DFT results

DFT-r2SCAN gives C₂Os₂Re₂W (space group P6₃/mmc, hexagonal) a mass density of 19.07 g/cm^3, an energy relative to the most stable decomposition products of 50 meV/atom, an E_coh per atom of 7.85 eV per atom and an electronic density of states at the Fermi level N(EF) of 0.27 per eV per atom.